DFT results

Compound, Space group, System, Functional, Remark, Result, experimental value
ScSbSe2Te, R3m, "sheet, 3 layers", PBE+D3(BJ), doubtful, work function 6.07 eV, -
Pt2Pd2GeSi3, Pm, "Ga substituting for Ge, 1 in 4", PBEsol, -, substitution energy -0.57 eV, -
B33 ZrNi, Cmcm, "(001) surface, 4.1 Å film", PW91, -, work function 3.40 eV, -
(0 1 0) CoNi2Al3 surface, No. 65, d_slab = 6.1 Å, PET-OMat-S (machine-learned potential), -, surface energy 1.55 J/m², -
Mg4ZnS5, C2/m, "(100) surface, 15.9 Å film", PET-MAD-S 1.6 (machine-learned potential), -, surface energy 1.28 J/m², -
rocksalt PbSe, -, -, HSE06, -, calculated smallest direct gap 0.715 eV, "smallest direct gap = 0.29 eV (rocksalt, 300 K, direct)"
hcp Cd, No. 194, "Pb_Cd defect, (0001)-oriented, in-plane biaxial strain of +2%, 1 of 36 sites doped", PBEsol, -, density of states within about 0.4 eV of the Fermi level 0.386 states/eV per atom, -
Ag, Fm-3m, "(001) surface, 8.3 Å film", PBE, -, work function 4.17 eV, "work function = 4.64 eV (fcc, single crystal, (001) face)"